Calculated properties

FeGeO3 (space group C2/c) (+3% biaxial strain in the (001) plane) was studied in HSE03, where its maximum atom-resolved spin moment equals 3.430 μB.

SrAgNiF6 (space group P-31c) was studied in PBE+U, where its maximum atom-resolved spin moment equals 1.830 μB.